Relaxed structures from a DFT study of these cases:
- an N vacancy with added 2 F near the interface of Si3N4 on the polar faces of Al0.25Ga0.75N
- an N vacancy near the interface of Si3N4 on the polar faces of Al0.25Ga0.75N

They can include metastable forms and reference structures, such as a clean host or a free molecule. Learned potentials proposed many of the starting structures, and made any amorphous part.

A periodic cell (Al20F2Ga55H21N145Si50, charge +1), relaxed in HSE06:
293
Lattice="11.4786 0 0 -0.4415 11.4701 0 -0.3003 -0.2072 23.7841" pbc="T T T"
H 7.306 10.295 0.021
N 10.198 1.201 0.469
N 0.038 6.634 0.535
N 9.173 4.41 0.68
N 6.992 1.979 0.797
N 3.832 2.714 0.83
N 0.75 3.524 0.834
N 6.091 5.026 0.768
N 2.126 8.9 0.841
N 10.563 9.679 0.828
N 4.306 11.074 0.766
N 8.306 7.372 0.928
N 5.249 8.042 0.92
N 1.637 0.415 0.954
N 3.103 5.807 0.965
N 7.473 10.416 1.008
Ga 8.743 2.498 1.238
Al 0.407 1.678 1.349
Ga 10.14 7.858 1.337
Al 9.253 10.969 1.315
Ga 6.54 0.272 1.414
Ga 3.365 0.892 1.428
Ga 5.688 3.189 1.392
Ga 10.952 4.873 1.391
Ga 7.834 5.572 1.446
Ga 1.789 7.051 1.367
Al 0.84 10.188 1.417
Ga 2.58 4.094 1.452
Al 4.766 6.269 1.453
Ga 3.903 9.328 1.492
Ga 6.99 8.629 1.554
N 8.794 2.514 3.247
N 9.23 10.937 3.233
N 0.36 1.756 3.265
N 10.965 4.847 3.306
N 10.101 7.84 3.303
N 0.863 10.073 3.326
N 6.532 0.203 3.366
N 3.499 0.952 3.375
N 5.667 3.32 3.354
N 2.578 4.053 3.399
N 7.828 5.547 3.376
N 4.83 6.329 3.377
N 1.735 7.112 3.367
N 3.901 9.32 3.419
N 6.953 8.612 3.466
Ga 1.691 0.447 3.901
Ga 10.101 1.243 3.931
Ga 7.002 2.011 3.921
Ga 9.206 4.28 3.942
Al 3.043 5.828 3.909
Ga 10.549 9.65 3.924
Ga 3.907 2.753 3.975
Ga 0.807 3.519 3.953
Al 6.087 5.052 3.97
Ga -0.027 6.606 3.982
Ga 8.332 7.34 3.984
Al 5.215 8.078 4.013
Al 2.142 8.853 3.99
Ga 7.459 10.439 3.964
Ga 4.351 11.142 4.027
N 3.004 5.844 5.841
N 1.701 0.46 5.875
N 10.101 1.225 5.882
N 6.996 1.956 5.901
N 3.901 2.749 5.916
N 0.778 3.545 5.907
N 9.254 4.291 5.899
N 6.105 5.037 5.863
N -0.025 6.558 5.938
N 8.334 7.356 5.946
N 5.194 8.129 5.899
N 2.169 8.849 5.892
N 10.537 9.652 5.881
N 7.429 10.458 5.923
N 4.379 11.126 5.98
Al 6.553 0.214 6.531
Ga 3.461 0.963 6.543
Ga 0.389 1.735 6.538
Ga 8.771 2.484 6.516
Ga 5.669 3.246 6.525
Ga 2.575 4.048 6.503
Al 10.987 4.797 6.508
Ga 7.871 5.529 6.47
Ga 4.772 6.317 6.509
Al 1.731 7.093 6.482
Ga 10.137 7.875 6.507
Ga 6.964 8.664 6.485
Al 3.893 9.368 6.518
Ga 0.84 10.149 6.53
Ga 9.218 10.926 6.543
N 6.554 0.211 8.44
N 10.984 4.794 8.402
N 7.827 5.543 8.445
N 1.728 7.094 8.378
N 3.924 9.328 8.412
N 3.443 0.999 8.498
N 0.427 1.698 8.494
N 8.774 2.491 8.465
N 5.641 3.278 8.489
N 2.622 4.007 8.459
N 4.831 6.317 8.478
N 10.1 7.897 8.485
N 6.952 8.633 8.474
N 0.846 10.184 8.496
N 9.221 10.927 8.493
Ga 8.309 7.351 8.773
Ga 9.214 4.291 9.019
Al 6.094 5.023 9.036
Ga -0.027 6.585 9.007
Al 5.212 8.091 9.022
Al 1.733 0.457 9.127
Ga 6.993 1.995 9.093
Al 3.897 2.753 9.088
Ga 0.85 3.508 9.103
Ga 3.019 5.802 9.083
Ga 2.148 8.863 9.107
Ga 7.457 10.434 9.109
Ga 4.321 11.137 9.058
Ga 10.128 1.237 9.151
Ga 10.56 9.705 9.171
N 6.108 4.993 10.937
N -0.002 6.62 10.942
F 8.299 7.336 10.888
N 5.202 8.085 10.919
N 1.744 0.447 11.009
N 3.897 2.765 10.991
N 0.812 3.51 11.046
N 9.193 4.315 10.952
N 2.972 5.824 11.034
N 4.295 11.042 10.995
N 10.129 1.311 11.091
N 7.053 1.99 11.07
N 2.157 8.808 11.079
N 10.543 9.737 11.142
N 7.484 10.425 11.072
Ga 10.991 4.831 11.523
Ga 6.482 0.192 11.62
Al 8.824 2.542 11.593
Ga 5.641 3.19 11.64
Ga 4.763 6.261 11.567
Al 3.888 9.282 11.595
Ga 3.48 0.961 11.688
Ga 7.788 5.385 11.669
Al 1.707 7.06 11.672
Ga 10.396 7.979 11.688
Ga 6.81 8.784 11.65
Al 0.446 1.651 11.757
Ga 2.562 4.018 11.792
Ga 0.922 10.206 11.877
Ga 9.226 11.078 11.957
F 0.049 0.058 12.979
H 1.081 2.161 13.118
H 3.691 1.105 13.269
N 6.035 -0.008 13.435
N 8.974 2.939 13.393
N 6.981 8.215 13.411
N 10.823 5.179 13.459
N 8.125 5.762 13.473
N 5.029 6.069 13.45
N 1.391 7.15 13.544
N 10.008 7.795 13.492
N 4.068 8.661 13.548
N 5.545 3.128 13.725
N 2.919 4.301 13.669
N 8.935 0.035 13.77
N 1.611 9.81 13.81
H 0.006 4.514 13.886
H 4.282 9.595 13.936
H 6.512 3.37 13.965
Si 9.189 4.541 13.95
Si 8.406 7.406 13.997
Si 5.476 7.576 14.048
Si -0.191 6.802 14.139
Si 4.524 4.632 14.219
H 0.48 2.699 14.311
Si 2.397 8.334 14.318
Si 5.593 1.332 14.462
Si 8.834 1.651 14.528
Si 6.954 11.21 14.462
H 9.845 10.537 14.967
N 0.538 3.388 15.077
Si 2.158 3.911 15.144
Si 0.926 10.616 15.063
N 7.231 1.401 15.152
N 1.515 0.796 15.409
N 10.682 10.65 15.546
N 9.19 4.332 15.614
N 3.356 2.747 15.711
N 5.693 7.648 15.749
N 8.468 7.875 15.692
N 4.639 0.472 15.78
N 10.081 1.825 15.772
N 6.57 10.179 15.765
N 4.688 4.837 15.946
N -0.398 6.78 15.874
N 2.81 8.039 16.004
Si 10.584 3.45 16.053
Si -0.077 0.867 16.167
Si 3.025 1.188 16.159
H 9.043 5.126 16.22
N 1.936 5.263 16.27
Si 7.027 8.606 16.285
N 1.263 10.012 16.712
Si 4.525 3.348 16.847
Si 9.793 7.575 16.754
Si 4.375 7.93 16.751
Si 5.265 10.869 16.766
H 6.4 2.057 16.913
Si 0.477 5.738 17.025
Si 3.433 5.401 17.063
Si -0.348 10.197 17.202
Si 2.501 9.164 17.429
N 4.232 9.579 17.367
N 11.041 4.217 17.487
N 5.681 2.363 17.576
H 6.797 6.048 17.699
N 2.578 1.373 17.796
N 10.278 8.921 17.785
N -0.143 0.317 17.861
N 9.383 6.436 17.946
N 6.835 0.123 18.023
N 4.057 6.707 17.953
N 7.077 8.773 17.998
N 3.491 4.014 18.065
H 2.071 0.622 18.236
N 0.583 6.754 18.442
H 8.748 2.141 18.501
Si 7.914 5.993 18.658
Si 7.356 10.368 18.726
Si 2.666 2.746 18.806
Si 10.049 3.894 18.927
Si 5.899 1.286 19.004
N 9.643 2.209 18.976
N 8.347 4.434 19.209
Si 10.553 6.516 19.236
N 2.091 8.856 19.165
Si 10.354 0.69 19.29
N 8.968 10.679 19.346
Si 10.086 9.3 19.498
Si 6.492 8.132 19.567
Si 4.267 6.286 19.676
N 4.971 -0.057 19.803
N 1.29 3.042 19.828
Si 1.59 7.274 19.784
N 10.921 4.987 19.944
N 3.801 2.303 19.989
N 5.415 4.912 20.032
N 2.552 5.873 20.12
N 7.485 6.867 20.102
N 4.885 7.936 20.115
N 6.387 2.488 20.223
N 9.88 7.779 20.172
N 6.634 9.76 20.164
Si 7.096 4.056 20.301
N 2.13 0.326 20.354
N -0.036 9.899 20.42
Si 1.712 10.07 20.416
Si 1.119 4.669 20.474
Si 4.887 3.373 20.616
Si 4.776 9.748 20.646
Si 3.765 0.737 20.654
Si 1.124 1.608 20.907
H -0.391 10.71 20.941
N 10.984 0.94 20.997
Si 8.677 7.377 21.326
H 0.136 8.228 21.348
N 0.685 7.371 21.396
N 3.132 9.894 21.508
Si 7.252 10.098 21.766
N 8.368 0.281 22.015
N 7.342 4.324 22.037
N 0.768 4.836 22.186
N 9.535 6.035 22.217
N 8.189 8.749 22.176
N 5.523 10.153 22.247
H 7.561 0.834 22.321
N 4.059 0.941 22.33
N 4.505 3.646 22.272
Si 9.804 1.257 22.38
N 1.662 2.301 22.395
N 10.104 3.037 22.381
H 5.46 6.142 22.399
Si -0.176 6.244 22.495
Si 8.952 4.407 22.69
Si 5.759 4.751 22.797
Si 4.045 10.829 22.801
Si 3.418 2.414 22.894
Si 0.364 3.353 22.896
H 1.895 8.681 23.606
H 10.213 9.451 23.59
H 7.95 7.325 23.703
H 4.985 7.886 23.685

A periodic cell (Al20F2Ga55H21N145Si50, net moment 1 μB), relaxed in HSE06:
293
Lattice="11.4786 0 0 -0.4415 11.4701 0 -0.3003 -0.2072 23.7841" pbc="T T T"
H 7.322 10.301 0.021
N 10.205 1.198 0.474
N 0.044 6.631 0.534
N 9.178 4.407 0.678
N 6.999 1.976 0.796
N 3.838 2.713 0.829
N 0.757 3.522 0.835
N 6.097 5.025 0.764
N 2.133 8.899 0.843
N 10.572 9.679 0.828
N 4.313 11.073 0.769
N 8.313 7.371 0.924
N 5.255 8.041 0.916
N 1.645 0.413 0.956
N 3.109 5.806 0.959
N 7.482 10.416 1.009
Ga 8.751 2.494 1.239
Ga 10.148 7.856 1.336
Al 9.262 10.967 1.321
Ga 6.548 0.269 1.417
Ga 3.373 0.891 1.43
Al 0.414 1.677 1.352
Ga 5.695 3.187 1.391
Ga 10.958 4.872 1.39
Ga 7.84 5.572 1.442
Ga 1.796 7.05 1.369
Al 0.848 10.186 1.422
Ga 2.587 4.094 1.452
Al 4.772 6.268 1.451
Ga 3.911 9.327 1.494
Ga 6.997 8.629 1.551
N 8.803 2.511 3.246
N 9.24 10.933 3.237
N 0.369 1.755 3.267
N 10.974 4.846 3.303
N 10.111 7.839 3.298
N 0.872 10.071 3.329
N 6.542 0.2 3.368
N 3.508 0.951 3.376
N 5.674 3.318 3.35
N 2.587 4.054 3.398
N 7.836 5.545 3.368
N 4.838 6.329 3.373
N 1.744 7.112 3.366
N 3.911 9.318 3.42
N 6.961 8.611 3.46
Ga 1.7 0.445 3.908
Ga 10.111 1.24 3.937
Ga 7.01 2.009 3.923
Ga 9.215 4.28 3.94
Al 3.052 5.828 3.914
Ga 10.558 9.646 3.933
Ga 3.915 2.752 3.978
Ga 0.815 3.519 3.956
Al 6.095 5.051 3.968
Ga -0.02 6.606 3.987
Ga 8.341 7.339 3.981
Al 5.227 8.077 4.017
Al 2.152 8.851 3.994
Ga 7.468 10.434 3.973
Ga 4.36 11.141 4.032
N 3.013 5.844 5.842
N 1.712 0.457 5.877
N 10.112 1.223 5.886
N 7.004 1.953 5.897
N 3.908 2.748 5.916
N 0.788 3.545 5.908
N 9.266 4.29 5.889
N 6.112 5.037 5.854
N -0.016 6.559 5.937
N 8.345 7.353 5.928
N 5.21 8.128 5.901
N 2.183 8.849 5.895
N 10.548 9.646 5.887
N 7.442 10.452 5.929
N 4.389 11.125 5.982
Al 6.566 0.21 6.536
Ga 0.402 1.735 6.545
Ga 8.779 2.488 6.512
Ga 5.678 3.248 6.526
Ga 2.584 4.049 6.511
Al 10.995 4.8 6.51
Ga 7.882 5.534 6.47
Ga 4.784 6.318 6.515
Al 1.739 7.093 6.489
Ga 10.132 7.868 6.527
Ga 6.987 8.649 6.508
Al 3.909 9.365 6.525
Ga 0.852 10.146 6.539
Ga 3.471 0.963 6.551
Ga 9.231 10.921 6.554
N 6.565 0.21 8.441
N 10.995 4.799 8.398
N 7.83 5.522 8.418
N 1.74 7.096 8.381
N 3.943 9.329 8.417
N 3.453 1 8.505
N 0.445 1.699 8.498
N 8.78 2.491 8.453
N 5.643 3.273 8.481
N 2.631 4.009 8.464
N 4.84 6.32 8.478
N 10.101 7.893 8.486
N 6.973 8.625 8.481
N 0.867 10.186 8.501
N 9.241 10.925 8.506
Ga 8.311 7.318 8.912
Ga 9.222 4.292 9.022
Al 6.098 5.018 9.047
Ga -0.021 6.595 9.015
Al 5.236 8.091 9.033
Al 1.746 0.458 9.146
Ga 10.138 1.251 9.14
Ga 7.001 2.001 9.093
Al 3.905 2.756 9.098
Ga 0.854 3.515 9.114
Ga 3.03 5.806 9.096
Ga 2.168 8.861 9.117
Ga 7.469 10.429 9.115
Ga 4.333 11.138 9.065
Ga 10.585 9.697 9.183
N 9.206 4.309 10.944
N 6.077 4.957 10.932
N 0.011 6.649 10.945
F 8.58 8.014 10.879
N 5.228 8.1 10.927
N 1.775 0.453 11.035
N 3.897 2.763 11.001
N 2.982 5.831 11.041
N 4.305 11.054 11.006
N 10.137 1.35 11.071
N 7.055 2.004 11.065
N 0.81 3.527 11.053
N 2.19 8.812 11.084
N 7.486 10.482 11.082
N 10.642 9.795 11.165
Ga 10.983 4.857 11.511
Ga 7.811 5.55 11.54
Ga 6.495 0.212 11.605
Al 8.82 2.575 11.578
Ga 5.651 3.211 11.644
Ga 4.789 6.261 11.563
Ga 6.866 8.786 11.65
Al 3.919 9.284 11.606
Ga 3.505 0.982 11.69
Al 1.717 7.067 11.679
Ga 10.398 8.02 11.699
Al 0.476 1.664 11.794
Ga 2.561 4.021 11.803
Ga 9.265 11.097 11.839
Ga 0.978 10.204 11.89
F -0.029 0.25 12.985
H 1.316 2.191 13.066
H 3.877 1.16 13.307
N 6.08 -0.012 13.423
N 8.96 2.941 13.388
N 10.817 5.193 13.446
N 8.106 5.776 13.447
N 6.986 8.254 13.435
N 5.03 6.096 13.455
N 1.392 7.169 13.548
N 10.011 7.808 13.503
N 4.066 8.686 13.557
N 5.549 3.147 13.717
N 2.935 4.322 13.672
N 1.593 9.842 13.826
N 8.972 0.019 13.852
H -0.007 4.52 13.874
Si 9.17 4.564 13.912
H 4.278 9.617 13.95
H 6.516 3.378 13.96
Si 8.407 7.404 13.993
Si 5.482 7.601 14.048
Si -0.195 6.816 14.137
Si 4.538 4.654 14.215
H 0.504 2.674 14.317
Si 2.386 8.361 14.323
Si 5.51 1.329 14.408
H 9.28 11.007 14.393
Si 6.921 11.222 14.515
Si 8.796 1.736 14.587
N 0.539 3.398 15.044
N 7.195 1.415 15.137
Si 2.164 3.907 15.131
Si 0.859 10.617 15.093
N 1.486 0.812 15.401
N 9.196 4.334 15.582
N 10.645 10.639 15.561
N 3.357 2.732 15.7
N 8.462 7.855 15.7
N 4.619 0.45 15.769
N 10.064 1.842 15.786
N 5.689 7.654 15.754
N 6.565 10.179 15.791
N 4.693 4.828 15.948
N -0.392 6.781 15.876
Si 10.595 3.459 16.035
N 2.809 8.045 16.007
Si -0.133 0.803 16.147
Si 2.991 1.175 16.151
H 9.028 5.122 16.192
N 1.939 5.254 16.269
Si 7.032 8.595 16.29
N 1.278 10.024 16.74
Si 4.52 3.333 16.836
Si 9.8 7.586 16.752
Si 4.37 7.928 16.752
Si 5.245 10.865 16.779
H 6.381 2.031 16.902
Si 0.482 5.74 17.02
Si 3.437 5.39 17.061
Si -0.364 10.199 17.165
Si 2.5 9.164 17.441
N 4.236 9.569 17.389
N 11.042 4.217 17.477
N 5.671 2.344 17.572
H 6.801 6.052 17.701
N 2.575 1.359 17.799
N 10.299 8.91 17.799
N -0.153 0.315 17.876
N 9.39 6.437 17.944
N 6.835 0.118 18.03
N 4.055 6.699 17.953
N 7.082 8.767 18.005
N 3.492 4 18.061
H 1.986 0.639 18.188
N 0.594 6.743 18.447
H 8.735 2.143 18.539
Si 7.922 5.995 18.653
Si 7.361 10.362 18.73
Si 2.664 2.733 18.802
Si 10.051 3.89 18.918
Si 5.9 1.28 19.004
N 9.639 2.209 18.995
N 8.347 4.433 19.202
Si 10.557 6.515 19.231
N 2.099 8.846 19.182
Si 10.355 0.684 19.287
N 8.967 10.671 19.362
Si 10.1 9.297 19.494
Si 6.495 8.125 19.569
Si 4.268 6.281 19.674
N 4.974 -0.06 19.81
N 1.289 3.034 19.827
Si 1.596 7.267 19.788
N 10.921 4.982 19.94
N 3.797 2.301 19.994
N 5.417 4.909 20.032
N 2.557 5.863 20.125
N 7.49 6.862 20.104
N 4.888 7.928 20.12
N 6.387 2.488 20.218
N 9.889 7.774 20.177
N 6.632 9.754 20.168
Si 7.097 4.056 20.295
N 2.132 0.319 20.364
N -0.032 9.889 20.443
Si 1.713 10.063 20.422
Si 1.117 4.661 20.469
Si 4.887 3.37 20.612
Si 4.778 9.743 20.649
Si 3.765 0.734 20.655
Si 1.124 1.6 20.908
N 10.986 0.933 21.006
H -0.388 10.701 20.96
Si 8.683 7.373 21.324
N 0.692 7.364 21.402
H 0.146 8.223 21.352
N 3.137 9.889 21.516
Si 7.256 10.091 21.766
N 8.372 0.274 22.025
N 7.346 4.32 22.034
N 0.77 4.829 22.184
N 9.539 6.03 22.218
N 8.19 8.741 22.179
H 7.568 0.822 22.348
N 4.065 0.938 22.333
N 4.509 3.643 22.271
N 5.528 10.148 22.252
Si 9.811 1.251 22.379
N 1.666 2.297 22.395
N 10.107 3.032 22.385
H 5.465 6.138 22.396
Si -0.172 6.239 22.493
Si 8.957 4.403 22.688
Si 5.764 4.748 22.792
Si 4.051 10.826 22.802
Si 3.421 2.411 22.892
Si 0.368 3.348 22.895
H 1.903 8.682 23.607
H 10.224 9.454 23.59
H 7.959 7.329 23.699
H 4.99 7.888 23.681

A periodic cell (Al20F2Ga55H21N145Si50, net moment 1 μB), relaxed in HSE06:
293
Lattice="11.4786 0 0 -0.4415 11.4701 0 -0.3003 -0.2072 23.7841" pbc="T T T"
H 7.295 10.331 0.02
N 10.198 1.213 0.478
N 0.037 6.644 0.539
N 9.173 4.422 0.674
N 6.995 1.993 0.802
N 3.835 2.73 0.828
N 0.75 3.534 0.839
N 6.093 5.041 0.756
N 2.126 8.914 0.84
N 10.565 9.694 0.826
N 4.313 11.089 0.774
N 8.306 7.387 0.918
N 5.248 8.056 0.91
N 1.639 0.429 0.966
N 3.102 5.821 0.969
N 7.474 10.434 1.007
Ga 8.749 2.51 1.231
Ga 10.14 7.871 1.328
Al 9.253 10.983 1.314
Ga 6.542 0.287 1.418
Ga 3.37 0.907 1.422
Al 0.406 1.692 1.351
Ga 5.69 3.206 1.383
Ga 2.579 4.106 1.446
Ga 10.951 4.886 1.385
Ga 7.835 5.587 1.432
Al 4.769 6.282 1.442
Ga 1.787 7.066 1.362
Al 0.84 10.201 1.417
Ga 6.99 8.646 1.54
Ga 3.904 9.342 1.488
N 8.795 2.527 3.245
N 9.23 10.949 3.235
N 0.358 1.77 3.269
N 5.667 3.335 3.347
N 10.965 4.862 3.302
N 10.1 7.856 3.294
N 0.861 10.086 3.328
N 6.534 0.217 3.37
N 3.5 0.967 3.373
N 2.578 4.068 3.396
N 7.828 5.561 3.363
N 4.832 6.345 3.366
N 1.734 7.128 3.363
N 3.902 9.333 3.416
N 6.952 8.627 3.453
Ga 1.691 0.461 3.896
Ga 10.099 1.255 3.931
Ga 7.002 2.027 3.915
Ga 0.805 3.536 3.95
Ga 9.205 4.296 3.934
Al 3.045 5.845 3.898
Ga 10.547 9.661 3.925
Ga 3.908 2.768 3.969
Al 6.088 5.068 3.961
Ga -0.03 6.623 3.977
Ga 8.331 7.354 3.972
Al 5.219 8.092 4.007
Al 2.143 8.867 3.986
Ga 7.458 10.448 3.965
Ga 4.35 11.156 4.023
N 6.102 5.053 5.85
N 3.006 5.862 5.831
N 1.698 0.476 5.874
N 10.099 1.238 5.885
N 6.994 1.97 5.894
N 3.9 2.764 5.91
N 0.778 3.563 5.907
N 9.254 4.306 5.887
N -0.028 6.576 5.93
N 8.333 7.367 5.923
N 5.2 8.143 5.893
N 2.171 8.866 5.889
N 10.535 9.662 5.884
N 7.428 10.466 5.925
N 4.376 11.142 5.975
Al 6.552 0.227 6.525
Ga 3.46 0.979 6.538
Ga 0.388 1.753 6.534
Ga 8.767 2.505 6.507
Ga 5.67 3.265 6.518
Ga 2.579 4.069 6.492
Al 10.982 4.82 6.499
Ga 7.87 5.549 6.465
Ga 4.774 6.334 6.506
Al 1.728 7.107 6.473
Ga 10.119 7.882 6.517
Ga 6.975 8.662 6.498
Al 3.9 9.381 6.511
Ga 0.839 10.162 6.526
Ga 9.215 10.935 6.542
N 6.545 0.227 8.433
N 2.628 4.033 8.448
N 10.981 4.823 8.391
N 7.819 5.534 8.417
N 1.728 7.109 8.367
N 3.934 9.345 8.403
N 3.435 1.017 8.495
N 0.421 1.726 8.501
N 8.766 2.505 8.455
N 5.634 3.289 8.476
N 4.831 6.335 8.473
N 10.086 7.907 8.478
N 6.957 8.634 8.474
N 0.851 10.203 8.494
N 9.216 10.937 8.5
Ga 8.297 7.33 8.907
Ga 9.211 4.307 9.022
Al 6.087 5.032 9.047
Ga -0.031 6.618 9.011
Al 5.22 8.105 9.029
Al 1.728 0.479 9.123
Ga 10.11 1.257 9.125
Ga 6.984 2.015 9.089
Al 3.896 2.773 9.084
Ga 0.852 3.557 9.07
Ga 3.023 5.829 9.087
Ga 2.162 8.872 9.086
Ga 7.438 10.438 9.097
Ga 4.314 11.153 9.054
Ga 10.564 9.708 9.163
N 9.206 4.311 10.945
N 6.066 4.968 10.936
N 0.004 6.677 10.943
F 8.56 8.037 10.878
N 5.205 8.115 10.924
N 1.715 0.503 11.023
N 3.882 2.78 10.984
N 0.826 3.589 11.014
N 2.973 5.864 11.037
N 2.187 8.824 11.048
N 4.271 11.071 10.995
N 10.116 1.333 11.087
N 7.041 2.013 11.062
N 10.612 9.817 11.144
N 7.434 10.489 11.069
Ga 10.972 4.893 11.52
Ga 7.803 5.559 11.544
Ga 6.451 0.232 11.611
Al 0.429 1.806 11.606
Al 8.798 2.587 11.596
Ga 5.634 3.217 11.646
Ga 4.782 6.277 11.571
Al 3.903 9.302 11.616
Ga 3.472 0.997 11.685
Al 1.708 7.097 11.695
Ga 10.381 8.04 11.702
Ga 6.84 8.784 11.654
Ga 2.58 4.071 11.782
Ga 0.988 10.194 11.798
Ga 9.177 11.071 11.789
H 0.742 2.091 13.107
F 0.055 -0.089 13.25
H 3.714 1.136 13.279
N 6.041 0.021 13.429
N 8.921 2.964 13.4
N 10.806 5.222 13.444
N 8.096 5.8 13.443
N 6.959 8.259 13.436
N 4.99 6.099 13.463
N 9.998 7.839 13.503
N 1.381 7.235 13.558
N 4.041 8.72 13.565
N 5.518 3.134 13.714
N 2.906 4.277 13.665
N 8.948 0.032 13.836
N 1.565 9.906 13.773
H -0.021 4.552 13.895
Si 9.157 4.59 13.921
H 6.486 3.365 13.96
Si 8.394 7.427 14.002
H 4.281 9.648 13.952
Si -0.199 6.849 14.144
Si 5.448 7.609 14.059
Si 4.506 4.64 14.214
H 0.408 2.721 14.322
Si 2.346 8.457 14.362
H 9.214 10.997 14.404
Si 5.494 1.337 14.469
Si 6.893 11.23 14.512
Si 8.77 1.759 14.603
Si 0.513 10.902 14.585
N 0.495 3.451 15.04
Si 2.143 3.87 15.146
N 7.177 1.419 15.153
N 1.371 0.888 15.351
N 9.178 4.368 15.589
N 10.637 10.623 15.616
N 3.307 2.651 15.705
N 8.463 7.877 15.703
N 4.596 0.421 15.785
N 10.025 1.864 15.803
N 5.667 7.658 15.759
N 6.559 10.181 15.784
N 4.659 4.774 15.938
N -0.384 6.804 15.876
Si 10.571 3.484 16.048
N 2.769 8.134 16.038
Si -0.196 0.811 16.222
Si 2.891 1.066 16.175
H 9.024 5.164 16.194
N 1.94 5.254 16.258
Si 7.023 8.597 16.296
Si 4.461 3.275 16.831
Si 9.83 7.646 16.756
Si 4.34 7.939 16.759
Si 5.247 10.857 16.795
H 6.372 2.04 16.916
Si 0.49 5.755 17.021
N 1.482 10.342 17.007
Si 3.435 5.374 17.06
Si -0.161 10.239 17.178
N 4.299 9.548 17.45
N 11.031 4.234 17.487
Si 2.545 9.252 17.528
N 5.647 2.331 17.576
H 6.815 6.079 17.695
N 2.525 1.389 17.812
N 10.428 8.945 17.783
N -0.178 0.347 17.896
N 9.405 6.485 17.938
N 4.048 6.689 17.943
N 6.848 0.122 18.034
N 7.108 8.772 18.007
N 3.472 3.994 18.059
H 2.101 0.604 18.279
N 0.62 6.737 18.457
H 8.709 2.167 18.605
Si 7.941 6.025 18.643
Si 7.377 10.365 18.734
Si 2.637 2.746 18.813
Si 10.052 3.903 18.932
Si 5.904 1.278 19.003
N 9.628 2.226 19.031
N 8.349 4.455 19.189
Si 10.574 6.536 19.227
Si 10.349 0.694 19.297
N 2.157 8.816 19.254
N 8.979 10.668 19.366
Si 10.142 9.315 19.466
Si 6.501 8.133 19.567
Si 4.268 6.286 19.669
N 4.975 -0.05 19.818
N 1.269 3.041 19.847
Si 1.616 7.259 19.811
N 3.778 2.315 20.005
N 5.419 4.918 20.024
N 10.918 5.001 19.951
N 2.567 5.851 20.147
N 7.503 6.875 20.103
N 4.898 7.926 20.123
N 6.386 2.501 20.208
N 9.902 7.799 20.165
N 6.635 9.761 20.169
Si 7.093 4.076 20.279
N 2.141 0.32 20.389
N -0.012 9.895 20.45
Si 1.729 10.059 20.442
Si 1.114 4.669 20.48
Si 4.884 3.379 20.603
Si 3.77 0.749 20.664
Si 4.784 9.747 20.656
Si 1.124 1.6 20.919
N 10.987 0.933 21.021
H -0.375 10.702 20.968
Si 8.698 7.395 21.313
N 0.695 7.365 21.417
H 0.155 8.229 21.354
N 3.153 9.898 21.543
Si 7.267 10.1 21.763
N 8.374 0.286 22.022
N 7.346 4.333 22.024
N 0.767 4.838 22.196
N 9.539 6.046 22.218
N 8.2 8.752 22.185
H 7.565 0.835 22.327
N 4.079 0.955 22.341
N 4.512 3.657 22.266
N 5.543 10.161 22.259
Si 9.811 1.263 22.375
N 1.666 2.304 22.406
N 10.105 3.043 22.388
H 5.466 6.155 22.389
Si -0.176 6.248 22.494
Si 8.955 4.418 22.679
Si 5.765 4.763 22.78
Si 4.064 10.841 22.805
Si 3.423 2.427 22.888
Si 0.365 3.356 22.897
H 1.897 8.699 23.604
H 10.213 9.468 23.588
H 7.955 7.349 23.693
H 4.982 7.906 23.675
